Simulation summary

amorphous In-Zn oxide (In:Zn = 1:5), O atom (bonded to 4 Zn; 3.25 Å from the defect) at an O vacancy holding two H (charge +2; as one H on metal and a hydroxyl; the missing O was bonded to 3 In; nearest metals In at 2.1 Å, In at 2.2 Å, In at 2.9 Å, Zn at 3.5 Å and In at 3.6 Å)
functional: HSE06 on r²SCAN geometries
remark: such values missed their lab check; a learned potential made the glass
¹⁷O quadrupolar coupling constant C_Q: -2.03 MHz

gas-phase reaction InEt3 + HF → InEt2F + C2H6
functional: transition-state theory on ωB97M(2)//PBE0-D3(BJ)
remark: not checked against measurements; the reactants first form a complex; the barrier from the reactants' complex may be much higher
log10(k′/s⁻¹), with k′ the pseudo-first-order rate constant at 100 Pa co-reactant and 200 °C: 2.4
log10(k′/s⁻¹), with k′ the pseudo-first-order rate constant at 100 Pa co-reactant and 300 °C: 2.4
log10(k′/s⁻¹), with k′ the pseudo-first-order rate constant at 100 Pa co-reactant and 400 °C: 2.5

H-terminated Ge(100)-(2×1) (one H per dimer atom), band of the umbrella of CH3 bonded to C (mixed with the wag of CH2 bonded to C and N; 3 modes per cell) at the reacting site after the step Ge-H* + Hf(NEtMe)4 → Ge-Hf(NEtMe)3* + HNEtMe, simulation cell of 1.3 nm²
functional: GGA-PBEsol
remark: the product may have lower forms
intensity-weighted band center in the harmonic approximation: 1337 1/cm

InGaZnO₄ in a low-density amorphous state at 5.53 g/cm³, Zn atom (bonded to 4 O; 3.15 Å from the defect) at an O vacancy holding two H (charge +2; as one H on metal and a hydroxyl; the missing O was bonded to 2 In and 2 Zn; nearest metals In at 1.9 Å, In at 2.1 Å, Zn at 2.4 Å, Zn at 3.1 Å and Ga at 3.6 Å)
functional: LAK on r²SCAN geometries
remark: such values missed their lab check; a learned potential made the glass; the sign means little, as η is near 1
⁶⁷Zn quadrupolar coupling constant C_Q: 21.6 MHz

H atom loss from gaseous SiH₂(thf) upon electron attachment to leave SiH(thf)⁻ as weakly associated fragments, thf: tetrahydrofuran
functional: CCSD(T)//ωB97X-D3(BJ)
remark: not checked against measurements
thermodynamic threshold (T = 0 K): 2.63 eV

amorphous TiO₂ with 4.1 OH per 100 Å² of surface, reaction O-[C4H12NSi]* + Hf(NMe2)4 → O-Hf(NMe2)3* + [C4H12NSi]NMe2* (Hf(NMe2)4 = tetrakis(dimethylamido)hafnium) at a full inhibitor layer of bis(dimethylamino)dimethylsilane (bound by SiMe2(NMe2)2 + H* → SiC4H12N* + C2H7N; 2.0 per nm²), supercell area of 1.46 nm²
functional: optB88-vdW//r²SCAN+rVV10
remark: not checked against measurements; one patch of a glass that a learned potential made
energy of the adsorbed products relative to the separated reactants: -1.01 eV

Si0.5Ge0.5(100), with OH on each dimer's Si and H on its Ge, on alternate sides of the row, reaction Ge-H* + BuSH → Ge-SBu* + H2 (BuSH = butanethiol), 1.22 nm² slab cell, gas phase at 10 Pa
functional: transition-state theory on optB88-vdW//r²SCAN+rVV10
remark: r2SCAN+rVV10 missed its lab check on sticking probabilities; one random arrangement of the alloy; with estimated vibrations
log10 of the surface reaction rate constant relative to the adsorbed state, k in s⁻¹, T = 250 °C: -1.8

HCHO* → HCO* + H* on Al/Sc-terminated Al₃Sc(111)
functional: RPBE//rev-vdW-DF2
remark: not checked against measurements
reaction energy relative to isolated adsorbed species, without coadsorbate interactions: 0.46 eV

elemental tantalum [Im-3m, No. 229], Oᵢ, most favorable site, O 6-fold coordinated to Ta, μ_O referenced to H₂O consumed and H₂ formed
functional: PBEsol on rescaled r²SCAN geometries
remark: the same calculation in r2SCAN missed its lab check on heats of solution
heat of solution without zero-point correction: -1.17 eV
energy of dissolution (r2SCAN ZPVE included): -1.38 eV

adsorbed CO₂ on Si-terminated TaSi₂(10-12)
functional: rev-vdW-DF2
remark: this method missed its lab check on binding energies; the surface itself rearranges; some starts fell apart, so it may be short-lived
harmonic free energy of adsorption at 10 Pa and 200 °C: 0.55 eV
harmonic free energy of adsorption at 10 Pa and 300 °C: 0.80 eV
harmonic free energy of adsorption at 10 Pa and 400 °C: 1.05 eV

HfMoP [P-62m, No. 189], relaxed using the r2SCAN functional
functional: LAK
ρλ along the a axis at constant λ: 40.0 ×10⁻¹⁶ Ω m²
ρ₀λ product along c (constant mean free path approximation): 16.3 ×10⁻¹⁶ Ω m²
resistivity times electron mean free path (same λ for all states, from the directional mean of the conductivity): 26.9 ×10⁻¹⁶ Ω m²

an isolated pair of neutral Ar and Mn atoms, lowest electronic state found, the interaction energy over the bare nuclei's repulsion
functional: scalar-relativistic r²SCAN
remark: not checked against measurements
screening function φ(1.8 Å): 0.00102
screening function φ(2 Å): 0.000585
screening function φ(2.2 Å): 0.000367
screening function φ(2.4 Å): 0.000247
screening function φ(2.6 Å): 0.000173
screening function φ(2.8 Å): 0.000122

bare W(110), reaction imidazole → N2C3H3* + H* (by N-H scission), 1.13 nm² cell
functional: r²SCAN+rVV10
remark: not checked against measurements
E(adsorbed products) − E(separated reactants), with the surface annealed: -3.25 eV

Si(001) 2×1 surface, H-terminated away from the reaction site, with one C atom in the nearest top-layer site of the same kind not bonded to the reaction site, reaction SiHCl3(g) → SiHCl2* + Cl* (dissociative adsorption) at the two atoms of one dimer (bare Si and bare Si), surface supercell of 2.36 nm²
functional: RPBE//r²SCAN+rVV10
remark: r2SCAN+rVV10 missed its lab check on barriers
barrier height referenced to the adsorbed state: 0.13 eV
transition state energy with respect to the isolated reactants: 0.41 eV
reverse barrier: 2.00 eV
Ea,overall (largest energy increase from any state to a later one): 0.41 eV

In-Zn-O in the amorphous phase (In:Zn at. ratio 5:1), O atom (bonded to 3 In and 1 Zn; 3.46 Å from the defect) at an O vacancy holding two H (charge +2; as one H on metal and a hydroxyl; the missing O was bonded to 4 In and 1 Zn; nearest metals Zn at 2.0 Å, In at 2.3 Å, In at 2.6 Å, In at 2.7 Å and In at 2.8 Å)
functional: LAK on r²SCAN geometries
remark: such values missed their lab check; a learned potential made the glass
¹⁷O quadrupolar coupling constant C_Q: -3.07 MHz

amorphous SiO_x (x = 1.5) in a supercell of composition Si₄₄O₆₆, reaction Si-O + HF → Si-F + H-O of one molecule with one Si-O bond, at one Si–O bond (1.65 Å) chosen for its low-lying transition state, where the attacked Si has 3 O and 1 Si neighbors and the leaving O has 2 Si neighbors and a bond angle of 136°
functional: r²SCAN on r²SCAN+rVV10 geometries
remark: barely checked against measurements; the glass is a bond-switching model; probably about 0.2 eV too low, to judge by coupled cluster on molecules; the highest of 2 saddles
ΔE‡ (relative to the separated gas molecule and glass): 0.47 eV
E_act with respect to the molecule's most favorable state next to the bond: 0.76 eV